First-principles data

Na2AgAsO4 [I-4]; HSE06; formation energy: -1.39 eV/atom
La3As2Bi [P-3m1]; MACE-MPA-0 (machine-learned potential); formation energy: -1.39 eV/atom
LaHf2Ga2 [I4/mmm]; HSE06; formation energy: -0.41 eV/atom
ordered KSi0.5Ge0.5H3 [Pm]; PBEsol+D3; formation energy: -0.16 eV/atom